DFT results

* orthorhombic Cu3VSe2S2 (Cmm2), (010) biaxial strain, ε∥ = +2.4%, ε⊥ = 0: DFT (r2SCAN) theoretical band gap 1.03 eV
* trigonal YMoSe3 (P3m1), uniaxial [11-20] strain of -1.5%: PBE+D3(BJ) lattice constant a 3.953 Å, lattice constant c 9.551 Å, density 5.481 g/cm³, mean distance to the nearest neighbour 2.553 Å, shortest distance from Y to its first shell of neighbours 2.731 Å, longest distance from Y to its first shell of neighbours 2.897 Å
* tetragonal CuTl5Se8 (P-42m): DFT (LDA) lowest optical phonon at the zone centre (negative if imaginary) 26.53 cm⁻¹
* trigonal ScGe2SbTe5 (P3m1), under biaxial strain of -3% in the (0001) plane: rev-vdW-DF2 volume 28.1 Å³ per atom
* tetragonal CsKHCl (P4mm), +2.4% strain along the [001] axis, no transverse cell relaxation: HSE06@PBE theoretical smallest direct gap 4.299 eV
* zinc-blende ZnS (F-43m): revPBE theoretical smallest direct gap 2.125 eV [observed: band gap = 3.54 eV (sphalerite, 298 K)]
* PtInSn (F-43m), +3.6% uniaxial strain along [001]: PET-MAD-S 1.6 (machine-learned potential) volume 22.3 Å³ per atom
* trigonal ordered W0.5Mo0.5Al5 (P312), [11-20]–[1-100] shear strain: +4.5%: DFT (PBEsol) density of states within about 0.4 eV of the Fermi level 0.198 states/eV per atom, shear stress 4.117 GPa
* monoclinic Y2ScInN4 (Cm), under biaxial strain of +2% in the (001) plane: DFT (r2SCAN) energy relative to the unstrained cell 10.42 meV/atom, mean in-plane stress, positive in tension 5.633 GPa
* trigonal ScGe2SbSe5 (P3m1), under biaxial strain of -0.75% in the (0001) plane: rev-vdW-DF2 strain normal to the (0001) plane 0.566 %
* Al2GaAs3 (Imm2): DFT (PBE) hole mass (harmonic mean over directions) 0.171 m_e
* Y2CdS4 thiospinel, P = 1 GPa: DFT (PBEsol) theoretical smallest direct gap 0.959 eV
* H2TeO4 (P212121), -1.5% biaxial strain in the (001) plane: PBE0@PBE theoretical smallest direct gap 4.370 eV
* monoclinic B4N3Sb (C2/m): rVV10 (remark: doubtful) density of states within about 0.4 eV of the Fermi level 0.113 states/eV per atom
* Mg2Mn3AlSe8 (R-3m): MACE-MPA-0 (machine-learned potential) lowest optical phonon at the zone centre (negative if imaginary) 64.75 cm⁻¹
* 1T-NbTe2 (P-3m1), +3% biaxial strain in the (0001) plane: SCAN density of states within about 0.2 eV of the Fermi level 0.648 states/eV per atom, mean Fermi velocity 4.449 10⁵ m/s
* hexagonal ordered Si0.5Sn0.5 (P63mc), uniaxial [1-100] strain of -1%: B3PW91 theoretical band gap 1.22 eV
* rhombohedral Na2Sn2O3 (R-3m): DFT (r2SCAN) volume 18.0 Å³ per atom
* hexagonal SnC (P63mc): PET-OMat-S (machine-learned potential) lowest optical phonon at the zone centre (negative if imaginary) 78.86 cm⁻¹
* tetragonal Ca2HfZrO6 (I4/m), in the unit cell of Sr2HfZrO6: DFT (PBEsol) mean distance to the nearest neighbour 2.170 Å, mean distance from the Ca site to its 8 nearest neighbours 2.696 Å
* tetragonal Pb2ZrNbO6 (P4/mmm), P = 5 GPa: DFT (PBEsol) lattice constant a 4.054 Å, lattice constant c 8.118 Å, density 8.643 g/cm³, mean distance to the nearest neighbour 2.180 Å, shortest distance from Nb to its first shell of neighbours 1.982 Å, longest distance from Nb to its first shell of neighbours 2.027 Å
* cubic HfO2, P = 3 GPa: HSE06@PBE theoretical smallest direct gap 5.633 eV [observed: HfO2 (phase not stated) at ambient pressure: smallest direct gap = 5.9 eV]
* monoclinic ordered Sn0.125Ge0.875 (Cm), P = 0.5 GPa: PET-MAD-S 1.6 (machine-learned potential) volume 24.3 Å³ per atom
* rhombohedral ordered AlAs0.5Sb0.5 (R3m), under biaxial strain of +1% in the (0001) plane: r2SCAN+rVV10 energy relative to the unstrained cell 2.234 meV/atom, mean in-plane stress, positive in tension 1.375 GPa